Calculated properties

## SnPb4S5 (No. 12)
PBEsol results
remark: without LO-TO splitting
highest zone-center phonon frequency: 219 cm⁻¹

## Ta4CN (No. 164)
r2SCAN results
formation energy: -0.83 eV per atom

## Ni2TaSi2 (No. 139)
LDA results
volume: 12.4 Å³ per atom

## Cd2OS (No. 156), at 1 GPa
SevenNet-l3i5 (machine-learned potential) results
lowest optical phonon at the zone centre (negative if imaginary): 41.69 cm⁻¹

## SrCsCO3F (No. 187), -0.75% biaxial strain in the (11-20) plane
r²SCAN+D3(BJ)-ATM results
computed band gap: 4.95 eV

## Lu3YSb2Te2 (No. 8)
PBEsol results
bulk modulus: 68 GPa

## ZrGeO4 (No. 109), on the lattice of ZrPbO4
HSE06 results
lowest optical phonon at the zone centre (negative if imaginary): -254.7 cm⁻¹

## Al6Ga2GdLa (No. 38)
HISS results
net magnetic moment: 0.72 μB per atom

## In2Rb2SiGe3O12 (No. 1), on the lattice of K2In2SiGe3O12
HSE06 results
computed band gap: 4.73 eV

## PbCdAg2S2Se2 (No. 42), +1.2% shear strain between [100] and [010]
PBEsol results
remark: without LO-TO splitting
highest zone-center phonon frequency: 265 cm⁻¹

## InCd2KTe4 (No. 121)
r2SCAN results
volume: 39.1 Å³ per atom

## Al3RuTa2 (No. 166)
N12 results
lowest optical phonon at the zone centre (negative if imaginary): 121.0 cm⁻¹